Computed values

With hybrid DFT (HSE06), we obtain for IrSc7La8O24 (P-1) a heat of formation of -3.49 eV atom⁻¹.